Calculated properties

According to r2SCAN meta-GGA, Pd4Pt15Ag in P4/mmm has an optical absorption per unit volume of a small spherical particle in water between 400 and 700 nm of 12 μm²/μm³ and an optical absorption per unit volume of a small spherical particle in water between 700 and 1350 nm of 2.0 μm²/μm³.
At the r2SCAN meta-GGA level, Ru2Rh2Pt in P-3m1 shows an optical absorption per unit volume of a small spherical particle in water between 400 and 700 nm of 6.3 μm²/μm³ and an optical absorption per unit volume of a small spherical particle in water between 700 and 1350 nm of 2.0 μm²/μm³.
At the r2SCAN meta-GGA level, MgAuAl4Ge2 in R-3m shows an optical absorption per unit volume of a small spherical particle in water between 400 and 700 nm of 6.1 μm²/μm³ and an optical absorption per unit volume of a small spherical particle in water between 700 and 1350 nm of 6.2 μm²/μm³.
According to r2SCAN meta-GGA, Ti2MoMn3 in P4/mmm has an optical absorption per unit volume of a small spherical particle in water between 400 and 700 nm of 7.2 μm²/μm³ and an optical absorption per unit volume of a small spherical particle in water between 700 and 1350 nm of 3.7 μm²/μm³.
According to r2SCAN meta-GGA, dysprosium diselenide in P4/nmm has an optical absorption per unit volume of a small spherical particle in water between 400 and 700 nm of 24 μm²/μm³ and an optical absorption per unit volume of a small spherical particle in water between 700 and 1350 nm of 4.4 μm²/μm³.
According to r2SCAN meta-GGA, La4RuCu3 in P4/mmm has an optical absorption per unit volume of a small spherical particle in water between 400 and 700 nm of 17 μm²/μm³ and an optical absorption per unit volume of a small spherical particle in water between 700 and 1350 nm of 7.2 μm²/μm³.
According to r2SCAN meta-GGA, Ti3Ni2Au3 in P-62m has an optical absorption per unit volume of a small spherical particle in water between 400 and 700 nm of 12 μm²/μm³ and an optical absorption per unit volume of a small spherical particle in water between 700 and 1350 nm of 4.3 μm²/μm³.
At the r2SCAN meta-GGA level, Pd5GeP in P4/mmm shows an optical absorption per unit volume of a small spherical particle in water between 400 and 700 nm of 15 μm²/μm³ and an optical absorption per unit volume of a small spherical particle in water between 700 and 1350 nm of 4.2 μm²/μm³.
According to r2SCAN meta-GGA, LaAl7 in Fm-3m has an optical absorption per unit volume of a small spherical particle in water between 400 and 700 nm of 6.8 μm²/μm³ and an optical absorption per unit volume of a small spherical particle in water between 700 and 1350 nm of 2.4 μm²/μm³.
According to r²SCAN+rVV10, Ca2PtAl in R3m has an optical absorption per unit volume of a small spherical particle in water between 400 and 700 nm of 46 μm²/μm³ and an optical absorption per unit volume of a small spherical particle in water between 700 and 1350 nm of 9.0 μm²/μm³.
According to r2SCAN meta-GGA, TiPd9Sb2 in P4/mmm has an optical absorption per unit volume of a small spherical particle in water between 400 and 700 nm of 12 μm²/μm³ and an optical absorption per unit volume of a small spherical particle in water between 700 and 1350 nm of 3.7 μm²/μm³.
According to r²SCAN+rVV10, Y6Bi2SbSe3 in C2/m has an optical absorption per unit volume of a small spherical particle in water between 400 and 700 nm of 13 μm²/μm³ and an optical absorption per unit volume of a small spherical particle in water between 700 and 1350 nm of 14 μm²/μm³.
At the r2SCAN meta-GGA level, Pd5Bi in Cmme shows an optical absorption per unit volume of a small spherical particle in water between 400 and 700 nm of 18 μm²/μm³ and an optical absorption per unit volume of a small spherical particle in water between 700 and 1350 nm of 3.8 μm²/μm³.
According to r2SCAN meta-GGA, NbRuPtGa in I-4m2 has an optical absorption per unit volume of a small spherical particle in water between 400 and 700 nm of 8.3 μm²/μm³ and an optical absorption per unit volume of a small spherical particle in water between 700 and 1350 nm of 3.1 μm²/μm³.
At the r2SCAN meta-GGA level, LuRu2Si2 in I4/mmm shows an optical absorption per unit volume of a small spherical particle in water between 400 and 700 nm of 18 μm²/μm³ and an optical absorption per unit volume of a small spherical particle in water between 700 and 1350 nm of 8.0 μm²/μm³.
According to r2SCAN meta-GGA, Pd5Cd in Cmmm has an optical absorption per unit volume of a small spherical particle in water between 400 and 700 nm of 19 μm²/μm³ and an optical absorption per unit volume of a small spherical particle in water between 700 and 1350 nm of 3.6 μm²/μm³.
According to r2SCAN meta-GGA, BaCaSn in P-62m has an optical absorption per unit volume of a small spherical particle in water between 400 and 700 nm of 18 μm²/μm³ and an optical absorption per unit volume of a small spherical particle in water between 700 and 1350 nm of 2.9 μm²/μm³.
According to r2SCAN meta-GGA, Y8PtP3Se4 in R-3m has an optical absorption per unit volume of a small spherical particle in water between 400 and 700 nm of 11 μm²/μm³ and an optical absorption per unit volume of a small spherical particle in water between 700 and 1350 nm of 17 μm²/μm³.
According to r2SCAN meta-GGA, Mg14ZnBi in Amm2 has an optical absorption per unit volume of a small spherical particle in water between 400 and 700 nm of 6.0 μm²/μm³ and an optical absorption per unit volume of a small spherical particle in water between 700 and 1350 nm of 1.4 μm²/μm³.
According to r2SCAN meta-GGA, Y2RhGa8 in P4/mmm has an optical absorption per unit volume of a small spherical particle in water between 400 and 700 nm of 12 μm²/μm³ and an optical absorption per unit volume of a small spherical particle in water between 700 and 1350 nm of 3.9 μm²/μm³.
At the r2SCAN meta-GGA level, AgGa4Al5 in C2/m shows an optical absorption per unit volume of a small spherical particle in water between 400 and 700 nm of 2.8 μm²/μm³ and an optical absorption per unit volume of a small spherical particle in water between 700 and 1350 nm of 0.72 μm²/μm³.
According to r2SCAN meta-GGA, La2RuPN in P4/nmm has an optical absorption per unit volume of a small spherical particle in water between 400 and 700 nm of 17 μm²/μm³ and an optical absorption per unit volume of a small spherical particle in water between 700 and 1350 nm of 7.5 μm²/μm³.
At the r2SCAN meta-GGA level, SrYPd2 in P4/mmm shows an optical absorption per unit volume of a small spherical particle in water between 400 and 700 nm of 31 μm²/μm³ and an optical absorption per unit volume of a small spherical particle in water between 700 and 1350 nm of 7.0 μm²/μm³.
According to r2SCAN meta-GGA, Sc6Al2C in Fm-3m has an optical absorption per unit volume of a small spherical particle in water between 400 and 700 nm of 18 μm²/μm³ and an optical absorption per unit volume of a small spherical particle in water between 700 and 1350 nm of 4.6 μm²/μm³.
According to r2SCAN meta-GGA, Zr5In3Se in P63/mcm has an optical absorption per unit volume of a small spherical particle in water between 400 and 700 nm of 15 μm²/μm³ and an optical absorption per unit volume of a small spherical particle in water between 700 and 1350 nm of 4.9 μm²/μm³.
According to r2SCAN meta-GGA, TiFeCoNi in Pmmm has an optical absorption per unit volume of a small spherical particle in water between 400 and 700 nm of 8.7 μm²/μm³ and an optical absorption per unit volume of a small spherical particle in water between 700 and 1350 nm of 2.7 μm²/μm³.
According to r2SCAN meta-GGA, CaMn2Ge2 in I4/mmm has an optical absorption per unit volume of a small spherical particle in water between 400 and 700 nm of 12 μm²/μm³ and an optical absorption per unit volume of a small spherical particle in water between 700 and 1350 nm of 3.2 μm²/μm³.
At the r2SCAN meta-GGA level, La2Zn3Si6 in Cmcm shows an optical absorption per unit volume of a small spherical particle in water between 400 and 700 nm of 8.3 μm²/μm³ and an optical absorption per unit volume of a small spherical particle in water between 700 and 1350 nm of 2.9 μm²/μm³.
At the r2SCAN meta-GGA level, Sc2MgAu2Zn2Al in P-4m2 shows an optical absorption per unit volume of a small spherical particle in water between 400 and 700 nm of 18 μm²/μm³ and an optical absorption per unit volume of a small spherical particle in water between 700 and 1350 nm of 4.8 μm²/μm³.
According to r2SCAN meta-GGA, Ag7Al in P4/mmm has an optical absorption per unit volume of a small spherical particle in water between 400 and 700 nm of 33 μm²/μm³ and an optical absorption per unit volume of a small spherical particle in water between 700 and 1350 nm of 1.1 μm²/μm³.
According to r²SCAN+rVV10, Ba2Sc2Si2O in I4/mmm has an optical absorption per unit volume of a small spherical particle in water between 400 and 700 nm of 15 μm²/μm³ and an optical absorption per unit volume of a small spherical particle in water between 700 and 1350 nm of 5.2 μm²/μm³.
According to r2SCAN meta-GGA, MgRhGe2 in Cmcm has an optical absorption per unit volume of a small spherical particle in water between 400 and 700 nm of 14 μm²/μm³ and an optical absorption per unit volume of a small spherical particle in water between 700 and 1350 nm of 5.1 μm²/μm³.